Calculated properties

Compound, Space group, experimental value, Theory, Result
ordered PtSi₀.₂₅Ge₀.₇₅, Pm, -, r2SCAN meta-GGA, density 13.23 g/cm³; mean distance to the nearest neighbour 2.461 Å; lattice constant a 5.752 Å; lattice constant b 3.671 Å; lattice constant c 6.100 Å; β of the conventional cell 90.19 °
CuPt, Pmma, "CuPt (hongshiite, R-3m): density 15.63 g/cm³", r2SCAN meta-GGA, density 15.95 g/cm³; mean distance to the nearest neighbour 2.600 Å; lattice constant a 4.360 Å; lattice constant b 2.776 Å; lattice constant c 4.449 Å; mean distance from the Cu site to its 12 nearest neighbours 2.675 Å